DFT results

## orthorhombic YSb3Te7Se2 [C222_1]
HSE06 results
theoretical band gap: 1.1 eV